{"formula": "tetragonal LiRh2Zr", "sg": "P4/mmm, no. 123", "xc": "HSE12s", "lowest ω_opt(Γ) (< 0 if imaginary) [cm^-1]": 133.7}
{"formula": "InSiS3", "sg": "P-31m", "case": "+1% biaxial strain in the (0001) plane", "xc": "vdW-DF3-opt2", "lowest ω_opt(Γ) (< 0 if imaginary) [cm^-1]": 46.67}